SevenNet-l3i5 (machine-learned potential) gives Sn2Bi2Te4S (Cm, no. 8) (remark: doubtful: the cell and its end members may not have kept one structure) an energy of mixing from Sn2Bi2Te5 and Sn2Bi2S5 in the Cm structure of 23.71 meV/atom.
SevenNet-l3i5 (machine-learned potential) predicts that Sn2Bi2Te2S3 (Cm, no. 8) (remark: doubtful: the cell and its end members may not have kept one structure) has an energy of mixing from Sn2Bi2Te5 and Sn2Bi2S5 in the Cm structure of 31.44 meV/atom.